Simulation summary

Q: What does r2SCAN meta-GGA give for orthorhombic Mo5 Ti1 in Cmmm, No. 65?
A: The density of states within about 0.2 eV of the Fermi energy is 0.444 states/eV per atom, the Hill-averaged shear modulus G$_{H}$ is 109.5 GPa, the polycrystalline Young's modulus (Hill) is 285.7 GPa, the ν$_{VRH}$ is 0.305, the longitudinal wave speed c$_{L}$ in a polycrystal is 6.455 km/s and the shear sound speed (polycrystalline) is 3.420 km/s.

Q: What does SCAN+rVV10 give for trigonal Ag1 Ni1 Pd2 Sn2 in P3m1, No. 156?
A: The density of states within about 0.2 eV of the Fermi energy is 0.309 states/eV per atom.

Task: estimate the rMS-RPBEl result for Ru2Ge in P63/mmc.
Answer: density of states within about 0.2 eV of the Fermi energy 1.163 states/eV per atom, spin polarization around the Fermi energy -46.69 % and largest single-site spin moment (m$_{max}$) 0.845 μ_B

Q: What does HSE06 hybrid DFT give for Mg2Y3Sn in P-3m1 (+1.2% biaxial strain in the (0001) plane)?
A: The density of states within about 0.2 eV of the Fermi energy is 0.452 states/eV per atom.

Task: estimate the r2SCAN-L result for tetragonal Ba2 O5 V2 in P4/mmm, No. 123.
Answer: density of states within about 0.2 eV of the Fermi energy 0.457 states/eV per atom

Task: estimate the DFT-LDA result for tetragonal Mn4 Ni1 Ta5 in P4/mmm, No. 123.
Answer: density of states within about 0.2 eV of the Fermi energy 0.630 states/eV per atom

Q: What does DFT (PBEsol) give for TiGa7 in Fm-3m (on the lattice of TiAl7)?
A: The density of states within about 0.2 eV of the Fermi energy is 0.511 states/eV per atom.

Task: estimate the r2SCAN+rVV10 result for tetragonal Mo2 N1 O5 Pb2 in P4/mmm, No. 123.
Answer: density of states within about 0.2 eV of the Fermi energy 0.261 states/eV per atom

Q: What does rev-vdW-DF2 give for an isolated sheet of S3 Sn1 Te1 Ti1 (cell parameters taken from ZrSnTeS$_{3}$)?
A: The density of states within about 0.2 eV of the Fermi energy is 0.218 states/eV per atom.

Task: estimate the SOGGA11 result for trigonal Fe7 Ni2 in P$\bar{3}$m1, No. 164.
Answer: density of states within about 0.2 eV of the Fermi energy 1.236 states/eV per atom, spin polarization around the Fermi energy -70.63 % and largest single-site spin moment (m$_{max}$) 2.680 μ_B

Task: estimate the DFT (PBEsol) result for trigonal Al2 N2 Nb1 Zr3 in P3m1, No. 156.
Answer: density of states within about 0.2 eV of the Fermi energy 0.468 states/eV per atom

Q: What does HSE06 hybrid DFT give for tetragonal Co2 W1 Zn1 in P4/mmm, No. 123 (-2.4% (001) biaxial strain, out-of-plane dimension fixed)?
A: The density of states within about 0.2 eV of the Fermi energy is 0.411 states/eV per atom and the mean carrier speed at the Fermi energy is 6.794 10⁵ m/s.

Task: estimate the DFT-LDA result for monoclinic Co1 In1 Ni4 in Pm, No. 6.
Answer: density of states within about 0.2 eV of the Fermi energy 1.309 states/eV per atom, spin polarization around the Fermi energy -62.16 % and largest single-site spin moment (m$_{max}$) 1.481 μ_B

Task: estimate the r2SCAN meta-GGA result for cubic La1 Mg2 Nd1 in Fm$\bar{3}$m, No. 225 (remark: not the ground state).
Answer: density of states within about 0.2 eV of the Fermi energy 2.807 states/eV per atom, mean carrier speed at the Fermi energy 1.277 10⁵ m/s, spin polarization around the Fermi energy 72.02 % and largest single-site spin moment (m$_{max}$) 3.254 μ_B

Task: estimate the DFT (PBEsol) result for orthorhombic Nb2 Ni5 Ta2 in Immm, No. 71 (cell parameters taken from Ta$_{2}$Nb$_{2}$Ir$_{5}$).
Answer: density of states within about 0.2 eV of the Fermi energy 1.184 states/eV per atom, Hill-averaged shear modulus G$_{H}$ 33.09 GPa, polycrystalline Young's modulus (Hill) 87.23 GPa, ν$_{VRH}$ 0.318, longitudinal wave speed c$_{L}$ in a polycrystal 3.528 km/s and shear sound speed (polycrystalline) 1.822 km/s

Q: What does r2SCAN meta-GGA give for orthorhombic Al1 Cu2 Sc2 in Immm, No. 71?
A: The density of states within about 0.2 eV of the Fermi energy is 0.808 states/eV per atom, the Hill-averaged shear modulus G$_{H}$ is 32.62 GPa, the polycrystalline Young's modulus (Hill) is 88.09 GPa, the ν$_{VRH}$ is 0.350, the longitudinal wave speed c$_{L}$ in a polycrystal is 5.469 km/s and the shear sound speed (polycrystalline) is 2.626 km/s.

Q: What does HSEsol give for ReTi2S3Se3 in Cm, no. 8 (keeping the Hf2ReS3Se3 lattice)?
A: The density of states within about 0.2 eV of the Fermi energy is 0.113 states/eV per atom.

Q: What does vdW-DF-cx give for tetragonal Si2 W3 in P4/mbm, No. 127 (+2% (001) biaxial strain)?
A: The density of states within about 0.2 eV of the Fermi energy is 0.525 states/eV per atom.

Q: What does r2SCAN meta-GGA give for orthorhombic Nb2 Ti1 in Cmcm, No. 63 (-1% (100) biaxial strain)?
A: The density of states within about 0.2 eV of the Fermi energy is 1.370 states/eV per atom, the strain energy is 2.072 meV/atom and the mean in-plane normal stress in the tension-positive convention is -1.916 GPa.

Q: What does MVS give for monoclinic C3 Nb2 W2 in C2/m, No. 12?
A: The density of states within about 0.2 eV of the Fermi energy is 0.393 states/eV per atom.

Task: estimate the HSE12s result for Hf$_{2}$TlC MAX phase (uniaxial strain ε = -3% along [0001]).
Answer: density of states within about 0.2 eV of the Fermi energy 0.188 states/eV per atom

Task: estimate the r2SCAN meta-GGA result for tetragonal Nb1 Pt1 Ru2 in P4/mmm, No. 123.
Answer: density of states within about 0.2 eV of the Fermi energy 0.729 states/eV per atom and mean carrier speed at the Fermi energy 4.828 10⁵ m/s

Task: estimate the PBEsol+SOC result for cubic Fe4 Mn1 V1 in F$\bar{4}$3m, No. 216 (remark: doubtful).
Answer: density of states within about 0.2 eV of the Fermi energy 0.877 states/eV per atom, largest single-site spin moment (m$_{max}$) 3.482 μ_B and largest orbital moment magnitude on any atom 0.042 μ_B

Q: What does vdW-DF-cx give for CuInSn2O6 in R3 (-2% uniaxial strain along [11-20]) (remark: doubtful: the average over energy may be far from the value at the Fermi level itself, and can even change the other way)?
A: The density of states within about 0.2 eV of the Fermi energy is 0.692 states/eV per atom.